Computed values

According to DFT-HSE06, Ni3Sn2 in #12 has a mean density of states in a window of roughly ±0.4 eV centred on EF of 0.396 states/eV per atom.

At the DFT-PBEsol level, Ca3EuBi2Sb4 in #8 shows a net spin moment of 0.67 μ_B/atom.

At the DFT-r2SCAN level, Cu7Ge in #225 shows an a-axis lattice constant of 7.243 Å.

At the r2SCAN+SOC level, the neutral W vacancy in Nb6WRh in #139 (32-atom supercell) shows a mean density of states in a window of roughly ±0.4 eV centred on EF of 0.828 states/eV per atom.

According to DFT-r2SCAN, a neutral Lu interstitial in LuPt2Si2 in P4/nmm (30-atom cell) has a mean density of states in a window of roughly ±0.4 eV centred on EF of 0.322 states/eV per atom.

According to DFT-r2SCAN, a (001)-oriented Ag2Cu3Al2 surface in #12 (20.8 Å thick film) has an average nearest-neighbor distance ⟨dNN⟩ of 2.538 Å, a slab thickness d between the centres of the outermost atoms of 19.58 Å and a shortest interatomic distance of 2.445 Å.

According to DFT-PBEsol, a substitutional In impurity at the Au site (site 3 of 4) in Au4Ga3Sb3 in #156 (1/12 substitution) has a mean density of states in a window of roughly ±0.4 eV centred on EF of 0.373 states/eV per atom.

According to HISS, neutral antisite Li on the Ta sublattice in LiBa4Ta3O12 in #229 (40-atom supercell) (remark: doubtful) has a calculated width of the largest electronic gap close to EF of 1.747 eV.

At the DFT-HSE06 level, RbAuS2 in P4/mbm shows a G_Hill of 12.25 GPa, an E_VRH of 31.52 GPa, a second-order elastic constant C11 of 32.89 GPa, a second-order elastic constant C12 of 13.31 GPa, a second-order elastic constant C13 of 9.91 GPa and a second-order elastic constant C33 of 115.3 GPa.

According to SevenNet-0 (machine-learned potential), Mg3Se2Te in Cm has an average volume per atom of 29.2 Å3/atom.

According to PET-MAD-S 1.6 (machine-learned potential), the neutral Ru vacancy (next to 8 Hf) in Hf3ZrRu4 in #47 (32-site supercell, all Δμ = 0 relative to the elemental phases) has an E_form of 2.38 eV.

At the DFT-PBEsol level, B1 TmSb shows a net spin moment of 0.76 μ_B/atom.

According to r2SCAN+rVV10, Co substituting for S (site 1 of 3) in HfS3 in P21/m (1 in 24) (remark: doubtful: it includes the strain energy of another functional's geometry) has a substitution energy E_sub of 1.80 eV.

At the BEEF-vdW level, the neutral F vacancy (site 2 of 3) in CrGe2F6 in #2 (36-site supercell, all Δμ = 0 relative to the elemental phases) (remark: doubtful: it includes the strain energy of another functional's geometry) shows an E_form of 4.55 eV.

According to DFT-PBEsol, SrNiCuSi in #160 (remark: without LO-TO splitting) has a top zone-centre optical mode of 358 cm^-1.

According to DFT-HSE06, the (11-20) surface of HgZn4S3Te2 in R3m (4.1 Å film) (remark: doubtful: it includes the strain energy of another functional's geometry) has a surface energy σ of 0.15 J m⁻².

At the DFT-HSE06 level, a substitutional Bi impurity at the vanadium site in paramontroseite VO2 (1/8 substitution) shows a total magnetic moment per cell of 6 μ_B and a largest atomic spin magnetic moment of 1.072 μ_B.

At the vdW-DF level, the (101) surface of La5Cu4Zn in P4/mmm (7.1 Å film) shows an electron work function of 2.58 eV.

According to DFT-HSE06, a (010)-oriented Ba2TiS3Se surface in #71 (9.8 Å thick film) has an E_vac − E_CBM of 3.57 eV.

According to DFT-HSE06, a substitutional P impurity at the O site (next to 4 Lu) in Lu2Ir2O7 in #227 (1/28 substitution) (remark: doubtful: the cells may be in different spin or electronic states, so their differences needn't come from the stated change) has a mean density of states in a window of roughly ±0.4 eV centred on EF of 0.173 states/eV per atom.

At the DFT-PBEsol level, a substitutional Bi impurity at the Cu site in tetragonal SrCuO2 (1/8 substitution) shows a substitution energy E_sub of 0.13 eV.

At the BEEF-vdW level, a (110) film of LaAu2 (about 8 Å thick, with platinum in place of the outermost gold) shows a mean density of states in a window of roughly ±0.2 eV centred on EF of 0.587 states/eV per atom.

At the DFT-PBEsol level, the (100) surface of Ta8W in I4/mmm (14.7 Å film) shows a calculated VBM–CBM gap of 0.00 eV.

At the DFT-PBEsol level, BaScAs in #129 shows a B0 of 24 GPa.

At the MACE-MPA-0+D3(BJ) (machine-learned potential) level, Mo2S2SeTe in #6 shows a formation energy per atom of -0.71 eV/atom.

At the DFT (LDA) level, the (100) surface of Ag2CuInS4 in I-4 (11.2 Å film) shows a mean density of states in a window of roughly ±0.2 eV centred on EF of 0.437 states/eV per atom.

At the DFT-HSE06 level, Ca2Cu2Ga in #15 shows a mean density of states in a window of roughly ±0.2 eV centred on EF of 0.456 states/eV per atom.

According to r2SCAN+D3(BJ)-ATM+SOC, a substitutional Bi impurity at the Hg site (site 1 of 2) in CdHg3Te4 in #38 (1/12 substitution) (remark: doubtful: it includes the strain energy of another functional's geometry) has a substitution energy E_sub of 1.44 eV.

According to DFT-HSE06, a (100)-oriented NaO2Cl surface in #15 (5.8 Å thick film) has a surface energy σ of 0.12 J m⁻².

According to DFT-r2SCAN, the (100) surface of Cu2InSn in Pmmn (4.1 Å film) (remark: doubtful) has a mean density of states in a window of roughly ±0.2 eV centred on EF of 0.567 states/eV per atom.

According to vdW-DF-C09, a (10-10)-oriented LaPt2Ga surface in #194 (15.2 Å thick film) has a mean density of states in a window of roughly ±0.2 eV centred on EF of 0.509 states/eV per atom.

According to DFT-PBEsol, a (001)-oriented CoPd2 surface in #12 (5.9 Å thick film) has a surface energy σ of 1.60 J m⁻².